Calculated properties

Q: What does PBE+D3(BJ) give for the (11-20) surface of MgCd2Te3 (P3m1) (9.3 Å film) (remark: doubtful: it includes the strain energy of another functional's geometry)?
A: The surface energy per unit area is 0.45 J/m2.